Task: estimate the r²SCAN result for RuCsO₄Cl (#216) (non-spin-polarized).
Answer: volume 20 Å³ per atom